| compound | case | method | remark | result |
|---|---|---|---|---|
| a free-standing (100) film of 6 cation layers cut from monoclinic (P21/c) HfO2 | with 2 HCl taken up on each face per 27 Å² cell | r²SCAN+rVV10 | not checked against measurements | spacing between cation layers 1 and 2 (counted from the surface, mean of both faces) 2.226 Å; spacing between cation layers 2 and 3 (counted from the surface, mean of both faces) 2.779 Å; spacing between cation layers 3 and 4 (counted from the surface, mean of both faces) 2.238 Å |
| freestanding (100)-oriented ZrO₂ thin film 7 cation layers thick, cut from the ferroelectric orthorhombic Pca2_1 phase | polar axis [001], no adsorbates | r²SCAN+rVV10 | not checked against measurements | spacing between cation layers 1 and 2 (counted from the surface, mean of both faces) 2.670 Å; spacing between cation layers 2 and 3 (counted from the surface, mean of both faces) 2.658 Å; spacing between cation layers 3 and 4 (counted from the surface, mean of both faces) 2.649 Å |
| freestanding (110)-oriented Hf₀.₅Zr₀.₅O₂ thin film 8 cation layers thick, cut from the ferroelectric orthorhombic Pca2_1 phase | polar c axis, layer-by-layer Hf/Zr ordering, 1 adsorbed H₂O per face per 37 Å² surface unit cell | r²SCAN+rVV10 | not checked against measurements | spacing between cation layers 1 and 2 (counted from the surface, mean of both faces) 1.457 Å; spacing between cation layers 2 and 3 (counted from the surface, mean of both faces) 2.127 Å; spacing between cation layers 3 and 4 (counted from the surface, mean of both faces) 1.547 Å; spacing between cation layers 4 and 5 (counted from the surface, mean of both faces) 2.080 Å |